Simulation summary

Q: What does HSE06-D3(BJ)//r2SCAN+rVV10 with a ωB97M-V cluster correction give for the reaction PH3(g) + Cl* → PH2* + HCl(g) (exchange with a surface group; the two bonds swap partners) at a surface Ge atom on Ge(111) surface with Cl termination (in-plane supercell area 1.25 nm²) (remark: not checked against measurements)?
A: The adsorption energy before reaction, E(adsorbed) − E(separated) is -0.15 eV, the energy change on going from the separated reactants to the separated products is 0.09 eV, the energy change from separated reactants to products still adsorbed on the surface is -0.06 eV and the desorption energy of the gaseous product is 0.15 eV.

Q: What does r2SCAN+rVV10 give for the etch step (*O)SiF3 + FNO(g) → *ONO + SiF4(g) (FNO breaking the last Si-O back bond; once the site has reacted with 1 HF) on amorphous SiO2 with 4.1 F per nm² (at the Si that starts bonded to F at 1.56, F at 1.57, F at 1.57 and O at 1.61 Å, whose 1.61 Å bond breaks, 1.45 nm² cell) (remark: not checked against measurements; one patch of a glass that a learned potential made; one site of one small amorphous model; the surface is metastable, as it has a lower form)?
A: The E_ads = E(surface + reactant) − E(surface) − E(reactant) is -0.23 eV, the ΣE(isolated products) − ΣE(isolated reactants) is -0.08 eV, the ΔE on going from isolated reactants to isolated products at the preferred site among those tested is -0.17 eV, the relative energy of the adsorbed product state (separated reactants = 0) is -0.38 eV and the desorption energy of the gas-phase product is 0.29 eV.

Task: estimate the r2SCAN+rVV10 result for the reaction GeH4(g) → GeH3* + H* (dissociative adsorption) at the two atoms of one dimer (bare Ge and bare Ge) on clean Si(001)-2×1 with its top two layers of Ge (in-plane supercell area 2.36 nm²) (remark: not checked against measurements).
Answer: adsorption energy before reaction, E(adsorbed) − E(separated) -0.38 eV and reaction energy from separated reactants to product -1.66 eV

Q: What does RPBE//r2SCAN+rVV10 give for the etch step *AlF3 + HCl(g) → *AlF3-Cl + H (on 1 O) (HCl splitting its H-Cl bond) on fluorinated α-Al2O3(0001), with 15.3 bridging F per nm² (1.37 nm² slab cell) (remark: not checked against measurements)?
A: The E_ads of the reactant prior to reaction (more negative = stronger binding) is 0.06 eV.

Q: What does r2SCAN+rVV10 give for the etch step Cl(g) → Cl (on the site's own Si), with the surface's Si-Si and Si-Si (the named bond) parted (the first reaction of Cl• near the Si-Si back bond of (*Si)2SiCl2; once the site has reacted with 1 Cl2) on Si(111) with every top Si atom bearing a single Cl (1.15 nm² slab cell) (remark: not checked against measurements; an adsorbed atom starts beneath the surface; includes the strain of a crowded layer; without the halogen atom's spin-orbit coupling)?
A: The E_ads of the reactant prior to reaction (more negative = stronger binding) is -0.40 eV.

Task: estimate the ωB97M-V//r2SCAN+rVV10 result for the reaction OH* + aniline → NHPh* + H2O (surface group's replacement) on hydroxylated (-111) surface of monoclinic HfO₂, bearing 2.3 terminal and 2.3 bridging OH groups per square nanometre (in-plane supercell area 1.31 nm²) (remark: not checked against measurements).
Answer: adsorption energy before reaction, E(adsorbed) − E(separated) -1.68 eV, energy change on going from the separated reactants to the separated products 0.16 eV, best-site reaction energy including product desorption, from separated reactants to separated products (best of the sites found) 0.02 eV, energy change from separated reactants to products still adsorbed on the surface -0.96 eV and desorption energy of the gaseous product 1.12 eV

Task: estimate the RPBE//r2SCAN+rVV10 result for the reaction GeH4(g) → GeH3* + H* (dissociative adsorption) at the two atoms of one dimer (bare Si and bare Si) on clean Si(001)-(2×1) with one top-layer Ga neighbour that is not bonded to the reaction site, at the nearest like site (in-plane supercell area 2.36 nm²) (remark: not checked against measurements).
Answer: adsorption energy before reaction, E(adsorbed) − E(separated) 0.04 eV and reaction energy from separated reactants to product -1.81 eV

Q: What does ωB97M-V//r2SCAN+rVV10 give for the ligand transfer F* + GeCl4 → Cl* + GeFCl3, which hands Cl to a top Al atom (originally bonded to 6 F) on α-AlF3(01-12) at its sixfold site (1.92 nm² cell) (remark: not checked against measurements)?
A: The E_ads of the reactant prior to reaction (more negative = stronger binding) is -0.71 eV, the energy change of reaction, separated reactants to products after desorption is 0.41 eV, the reaction energy with products still adsorbed, relative to the separated reactants is -0.97 eV and the product desorption energy is 1.37 eV.

Q: What does HSE06-D3(BJ)//r2SCAN+rVV10 give for the reaction Si2H6(g) → Si2H5* + H* (dissociative adsorption) at the two atoms of one dimer (bare Ge and bare Ge) on clean Ge0.875Sn0.125(001)-2×1, strained to the lattice of Ge (−1.9%) (2.56 nm² cell) (remark: not checked against measurements; one random arrangement of the alloy)?
A: The adsorption energy before reaction, E(adsorbed) − E(separated) is -0.74 eV and the reaction energy from separated reactants to product is -1.90 eV.

Q: What does rev-vdW-DF2//r2SCAN+rVV10 give for the etch step *Zr + *OH + HF(g) → *Zr-F + H2O(g) (HF turning OH into H2O; once the site has reacted with 1 HF) on bare monoclinic ZrO2(001) (1.07 nm² cell) (remark: not checked against measurements; the surface is metastable, as it has a lower form)?
A: The E_ads of the reactant prior to reaction (more negative = stronger binding) is -0.74 eV, the energy change of reaction, separated reactants to products after desorption is 0.72 eV, the energy of the separated products relative to the separated reactants, at the most favourable site found is -0.16 eV and the reaction energy with products still adsorbed, relative to the separated reactants is -0.90 eV.

Task: estimate the rev-vdW-DF2//r2SCAN+rVV10 result for the etch step HCl(g) → Cl (on 3 W) + H (on 1 O) (HCl splitting its H-Cl bond, starting over W and O) on W(110), with half a layer of O in threefold hollows (2×1) (1.13 nm² slab cell) (remark: not checked against measurements).
Answer: E_ads of the reactant prior to reaction (more negative = stronger binding) -0.28 eV and reaction energy relative to the separated reactants -1.03 eV

Task: estimate the ωB97M-V//r2SCAN+rVV10 result for the reaction O-H* + HfCl4 → O-HfCl3* + HCl (first ligand exchange) on hydroxylated MgO(111) with 13.1 bridging OH groups nm⁻² (in-plane supercell area 0.91 nm²) (remark: not checked against measurements).
Answer: adsorption energy before reaction, E(adsorbed) − E(separated) -2.65 eV, energy change on going from the separated reactants to the separated products -2.19 eV, energy change from separated reactants to products still adsorbed on the surface -2.61 eV and desorption energy of the gaseous product 0.42 eV

Q: What does r2SCAN+rVV10 give for the reaction N-Hf(NEtMe)3* + N2H4 → N-Hf(NEtMe)2(NHNH2)* + HNEtMe (co-reactant's ligand exchange; following N-H* + Hf(NEtMe)4 → N-Hf(NEtMe)3* + HNEtMe; the grafted Hf is bonded to one NH and one NH2 of the surface) on β-Si3N4(0001) with 6.0 NH2 and 6.0 NH per nm² (1.50 nm² cell) (remark: not checked against measurements)?
A: The adsorption energy before reaction, E(adsorbed) − E(separated) is -0.85 eV, the energy change on going from the separated reactants to the separated products is -0.17 eV, the best-site reaction energy including product desorption, from separated reactants to separated products (best of the sites found) is -0.48 eV, the energy change from separated reactants to products still adsorbed on the surface is -0.36 eV and the desorption energy of the gaseous product is 0.19 eV.

Task: estimate the rev-vdW-DF2//r2SCAN+rVV10 result for the reaction H2(g) + Cl* → H* + HCl(g) (exchange with a surface group; the two bonds swap partners) at a surface C atom at a step's edge on otherwise H-covered 4H-SiC(0001) with bilayer steps (a neighbouring C bears H, 2.62 nm² cell) (remark: not checked against measurements).
Answer: adsorption energy before reaction, E(adsorbed) − E(separated) -0.06 eV

Q: What does RPBE//r2SCAN+rVV10 give for the ligand transfer O* + SO2Cl2 → O-SO2Cl* + Cl*, which hands Cl to a top Mo atom (originally bonded to 6 O) on bare α-MoO3(010) (1.29 nm² cell) (remark: not checked against measurements; the slab may be too thin)?
A: The E_ads of the reactant prior to reaction (more negative = stronger binding) is 0.34 eV and the reaction energy relative to the separated reactants is 1.65 eV.

Q: What does r2SCAN+rVV10 give for the reaction SiHCl3(g) → SiHCl2* + Cl* (dissociative adsorption) at the two atoms of one dimer (bare Si and bare Si) on otherwise H-covered Si(001)-2×1, with one Sn atom just under the site (2.36 nm² cell) (remark: not checked against measurements)?
A: The adsorption energy before reaction, E(adsorbed) − E(separated) is -0.38 eV and the reaction energy from separated reactants to product is -2.42 eV.